Computed values

monoclinic bismuth oxide, (010) face, terminated by O over Bi, from the bulk band edges
functional: HSE06
electron affinity: 2.30 eV